{"formula": "calcium selenite (CaSeO3)", "sg": "P21/c", "xc": "the learned potential PET-MAD, at its own relaxed structure and not DFT's", "volume V after geometry optimisation with a machine-learned force field [Å3/atom]": 14.20, "formation energy ΔEf with structures relaxed and evaluated by a machine-learned interatomic potential [eV per atom]": -2.035, "ML-potential decomposition energy (negative if stable, all structures relaxed with the same potential) [meV atom⁻¹]": -81}
{"formula": "KC12(PF6)", "sg": "P-1", "xc": "r2SCAN+rVV10", "bulk elastic modulus [GPa]": 75}
{"formula": "Rb2CuPd2S4", "sg": "Cmcm", "xc": "r2SCAN+rVV10", "volumetric mass density [g cm⁻³]": 4.47, "decomposition energy (negative if stable) [meV atom⁻¹]": 36, "cohesive energy per atom [eV per atom]": 3.78}
{"formula": "ZnTa2N4", "sg": "I-42d", "xc": "r²SCAN", "ΔHf [eV per atom]": -1.00}
{"formula": "MoNi4P", "sg": "Pmma", "xc": "r²SCAN", "ΔHf [eV per atom]": -0.24}
{"formula": "ZnMn2TeO6", "sg": "R3", "xc": "r2SCAN+U+rVV10", "ΔHf [eV per atom]": -1.68}
{"formula": "Y3MnO6", "sg": "R-3", "xc": "r2SCAN+U", "ΔHf [eV per atom]": -3.45}
{"formula": "MnFeCo", "sg": "P-3m1", "case": "(01-11) slab", "xc": "r²SCAN", "surface energy γ [J m-2]": 2.23}
{"formula": "CrNiSi2", "sg": "Pbam", "xc": "r²SCAN", "volumetric mass density [g cm⁻³]": 5.70, "decomposition energy (negative if stable) [meV atom⁻¹]": 96, "cohesive energy per atom [eV per atom]": 4.65, "total DOS at the Fermi energy [per eV per atom]": 0.44}
{"formula": "Y3MoN5", "sg": "C2/m", "xc": "r²SCAN", "volumetric mass density [g cm⁻³]": 5.39, "decomposition energy (negative if stable) [meV atom⁻¹]": 51, "cohesive energy per atom [eV per atom]": 6.10}
{"formula": "MoGa2As4", "sg": "P-6m2", "xc": "r²SCAN", "total magnetic moment per atom [Bohr magnetons per atom]": 0.00}
{"formula": "niobium monoselenide (NbSe)", "sg": "Pnma", "xc": "r2SCAN+rVV10", "volumetric mass density [g cm⁻³]": 7.75, "decomposition energy (negative if stable) [meV atom⁻¹]": 77, "cohesive energy per atom [eV per atom]": 5.57, "total DOS at the Fermi energy [per eV per atom]": 0.34}